[rev-vdW-DF2] *HCOOH → *COOH + *H on CH₂CHCH₂*-precovered Ru(0001), 2.9 CH₂CHCH₂* nm⁻², in-plane cell area 1.02 nm² (remark: this method missed its lab check on clean surfaces' barriers; any barrier to entering the layer is left out): apparent activation barrier, referenced to the gas-phase reactant = -0.49 eV
[HSE06 ΔSCF on r²SCAN geometries] zinc blende GaAs, As-on-Ga antisite paired with a Ga-on-As antisite, charge 0, atom: As with 4 Ga at 2.44 to 2.49 Å, 3.9 Å from the defect (remark: such values missed their lab check; one k-point can split like atoms by about 0.3 eV): As 3d core-level shift relative to the perfect crystal = -0.18 eV
[rev-vdW-DF2] reaction HfCpCl2* → HfCl2* + (Cp)* on Hf/N-terminated HfN(100) (remark: a much lower path may exist; DFT didn't follow the whole path): hafnium-carbon distance in the activated complex (bond being broken) = 2.89 Å, absolute value of the transition-state imaginary frequency, frozen slab = 46 cm-1, net adsorbate charge at the transition state from Bader analysis = -0.81 e, zero-point energy correction to the forward activation energy = -0.05 eV
[r2SCAN] amorphous mixed oxide of indium, gallium and zinc in the atomic proportions 1:4:1, O atom (bonded to 2 In and 1 Ga; 3.32 Å from the defect) at interstitial H (charge -1; as a hydroxyl; nearest metals Ga at 2.4 Å, Ga at 2.6 Å, Zn at 2.7 Å, Ga at 2.8 Å and In at 3.0 Å) (remark: such values missed their lab check; a learned potential made the glass; it may ionize in a larger cell; metals trap two of the electrons, and in HSE06 such forms are almost never as stable as charge +1): ¹⁷O C_Q = 5.30 MHz, asymmetry parameter η of the electric field gradient tensor = 0.41
[G0W0@ωB97X-D3(BJ)//ωB97X-D3(BJ)] gaseous BMe(OH)2, name: dihydroxy(methyl)borane: binding energy of occupied level 1, counted from the highest, with levels of like energy grouped = 12.2 eV, binding energy of occupied level 2, counted from the highest, with levels of like energy grouped = 12.2 eV, binding energy of occupied level 3, counted from the highest, with levels of like energy grouped = 13.5 eV, binding energy of occupied level 4, counted from the highest, with levels of like energy grouped = 13.6 eV, binding energy of occupied level 5, counted from the highest, with levels of like energy grouped = 14.0 eV, binding energy of occupied level 6, counted from the highest, with levels of like energy grouped = 14.9 eV
[PW6B95-D3(BJ)//ωB97X-D3(BJ)] protonolysis reaction Hf(CH₃O)₂Cl₂(g) + CH₃OH(g) → Hf(CH₃O)₃Cl(g) + HCl(g) (remark: the same calculation in ωB97M-V missed its lab check on transition metals' reaction enthalpies): enthalpy of reaction at 298 K = 24.8 kJ mol⁻¹
[PBEsol on HSE06 geometries] SiO₂ on a 4H-SiC(11̄00) substrate, Si dangling bond (backed by three C) (charge -1; at the interface; nearest its centre are Si at 0.0 Å, C at 2.0 Å and C at 2.0 Å) in a stack (remark: atoms' shifts narrowly missed their lab check; one small model of the interface): defect-induced ΔEB(Si 2p) (initial state, averaged over 2 atoms 3.3 Å from the defect center) = -0.61 eV, average initial-state O 1s BE shift due to the defect for the 2 atoms in the lower-valued of 2 groups 3.3 Å from its center = -0.54 eV, change in O 1s binding energy on introducing the defect (initial-state model, single atom, higher in value of 2 kinds of site 3.3 Å from the defect centre) = -0.49 eV, initial-state shift in the 1s binding energy of one oxygen atom caused by the defect centered 3.4 Å away = -0.53 eV
[ωB97M-V/SMD//B3LYP-D4] the second intermediate in the aqueous cleavage of the Si-N bond of Si(OH)3-N(CH3)SiH3 (a cluster model of SiCN) by F⁻, 3 further explicit waters, etchant at 1 mol/L, associative path; at this point: adduct: Si–N(leaving group) Wiberg bond index = 0.36, intrinsic atomic orbital partial charge on the central silicon atom = 1.89 e, leaving N atom charge (IAO) = -0.79 e, bond order (Wiberg) of the new Si–F linkage = 0.51